Calculated properties

transition-state theory on r2SCAN+rVV10 predicts that the reaction SiH4(g) → SiH3* + H* (dissociative adsorption) at the two atoms of one dimer (bare Si and bare Si) on otherwise hydrogen-terminated Si(001) 2x1 surface (2.36 nm² surface cell) (remark: this method missed its lab check on barriers) has a decadic logarithm of the rate per available site in 1/s, from the gas phase over the barrier, at 1 Torr and 400 °C of 3.1, a decadic logarithm of the rate per available site in 1/s, from the gas phase over the barrier, at 1 Torr and 600 °C of 3.1, a decadic logarithm of the rate per available site in 1/s, from the gas phase over the barrier, at 1 Torr and 800 °C of 3.1, a decadic logarithm of the rate per available site in 1/s, from the gas phase over the barrier, at 1 Torr and 1000 °C of 3.2, a log10(k/s⁻¹) from the adsorbed state at 400 °C of 10.5 and a log10(k/s⁻¹) from the adsorbed state at 600 °C of 10.8.
transition-state theory on RPBE//r2SCAN+rVV10 gives the reaction O-Ru(C5H5)* + N2H4 → O-Ru(NHNH2)* + CpH (co-reactant's ligand exchange; following O-H* + RuCp2 → O-Ru(C5H5)* + CpH; the grafted Ru is bonded to one O and one OH of the surface) on silanol-terminated SiO₂(101) in the α-cristobalite structure, α_OH = 4.9 OH/nm² (single silanols only) (1.63 nm² surface cell) (remark: r2SCAN+rVV10 missed its lab check on barriers; a spin crossing wasn't calculated; the products lie above the transition state) a decadic logarithm of the rate per available site in 1/s, from the gas phase over the barrier, at 1 Torr and 300 °C of -0.1, a decadic logarithm of the rate per available site in 1/s, from the gas phase over the barrier, at 1 Torr and 400 °C of 0.1, a log10(k/s⁻¹) from the adsorbed state at 100 °C of -0.3, a log10(k/s⁻¹) from the adsorbed state at 200 °C of 2.6, a log10(k/s⁻¹) from the adsorbed state at 300 °C of 4.5 and a log10(k/s⁻¹) from the adsorbed state at 400 °C of 5.9.
transition-state theory on ωB97M-V//r2SCAN+rVV10 predicts that the reaction H(g) + Cl* → HCl(g) (abstraction by a radical) at a surface Si atom at a step's edge on otherwise H-terminated 4H-SiC(0001̄) with bilayer steps (H* on an Si next to the site, 2.62 nm² cell) (remark: r2SCAN+rVV10 missed its lab check on barriers) has a decadic logarithm of the rate per available site in 1/s, from the gas phase over the barrier, at 1 Torr and 1100 °C of 2.5, a decadic logarithm of the rate per available site in 1/s, from the gas phase over the barrier, at 1 Torr and 1350 °C of 3.0 and a decadic logarithm of the rate per available site in 1/s, from the gas phase over the barrier, at 1 Torr and 1600 °C of 3.4.
transition-state theory on HSE06-D3(BJ)//r2SCAN+rVV10 gives the reaction SiH2Cl2(g) → SiH2Cl* + Cl* (dissociative adsorption) at the two atoms of one dimer (bare Ge and bare Ge) on otherwise hydrogen-terminated Si(001) 2x1 surface (2.36 nm² surface cell) (remark: r2SCAN+rVV10 missed its lab check on barriers) a decadic logarithm of the rate per available site in 1/s, from the gas phase over the barrier, at 1 Torr and 400 °C of 2.4, a decadic logarithm of the rate per available site in 1/s, from the gas phase over the barrier, at 1 Torr and 600 °C of 2.2, a decadic logarithm of the rate per available site in 1/s, from the gas phase over the barrier, at 1 Torr and 800 °C of 2.1, a decadic logarithm of the rate per available site in 1/s, from the gas phase over the barrier, at 1 Torr and 1000 °C of 2.1, a log10(k/s⁻¹) from the adsorbed state at 400 °C of 9.6 and a log10(k/s⁻¹) from the adsorbed state at 600 °C of 10.1.
transition-state theory on r2SCAN+rVV10 gives the etch step (*Ge)2GeF2 + HF(g) → (*Ge)GeF3 + *GeH (HF breaking the Ge-Ge back bond; once the site has reacted with 1 HF) on H/Ge(100)-(2×1) with H-Ge-Ge-H dimers (1.28 nm² surface cell) (remark: this method missed its lab check on barriers) a log base 10 of the number of barrier crossings per second per open site from the gas at 25 °C and 1 Torr of -18.2, a log base 10 of the number of barrier crossings per second per open site from the gas at 250 °C and 1 Torr of -9.0, a log base 10 of the number of barrier crossings per second per open site from the gas at 600 °C and 1 Torr of -4.0, a log10(k/s⁻¹) for barrier crossing from the adsorbed state at 25 °C of -16.1, a log10(k/s⁻¹) for barrier crossing from the adsorbed state at 250 °C of -3.7 and a log10(k/s⁻¹) for barrier crossing from the adsorbed state at 600 °C of 2.9.
transition-state theory on RPBE//r2SCAN+rVV10 gives the ligand transfer F* + NbCl5 → Cl* + NbFCl4, which hands Cl to a top Hf atom (originally bonded to 5 F and 1 O) on amorphous HfO₂ (6.7 F nm⁻²) (1.19 nm² surface cell) (remark: r2SCAN+rVV10 missed its lab check on barriers; a higher saddle may lie on the way; a lower path may exist; one patch of a glass that a learned potential made; the barrier may be largely the molecule's release from another site; the products lie above the transition state; the surface is metastable, as it has a lower form) a log10 of the rate in s⁻¹ at which a free site reacts over the barrier with the gas at 1 Torr, 150 °C of -15.7, a log10 of the rate in s⁻¹ at which a free site reacts over the barrier with the gas at 1 Torr, 250 °C of -12.9 and a log10 of the rate in s⁻¹ at which a free site reacts over the barrier with the gas at 1 Torr, 350 °C of -10.9.